Computed values

According to PET-OMAD-S (machine-learned potential), the (110) surface of Zr2MoAu (P4/mmm) (7.2 Å film) has a surface energy of 1.83 J/m².